With PBE, we obtain for tetragonal Ca2FeSbO6 (space group P4/mmm) an E_f of -1.98 eV/atom.